With a mean-field microkinetic model on r2SCAN+rVV10//rev-vdW-DF2 (worse than guessing on published processes), we obtain for thermal ALD of Rh on Rh(100) from Rh(EtCp)(chd), then O2 (doses: 10 Pa for 2 s then 100 Pa for 10 s, with 5 s purges, chd: 1,3-cyclohexadiene) (remark: this model missed its lab check; the model has no sink for the precursor's carbon, so any that stays limits growth; no sign that the precursor is stable; saturation is unsure, as dense layers rebuild the surface) an atomic layer deposition window, upper temperature (scanned 50–400 °C) of 400 °C.